We ran mTASK on rock-salt PbSe (strained +3.6% in shear between [001] and [110]) and found that its computed band gap is 1.20 eV. In the lab, unstrained PbSe (cubic, Fm-3m) shows a band gap of 0.27 eV (300 K).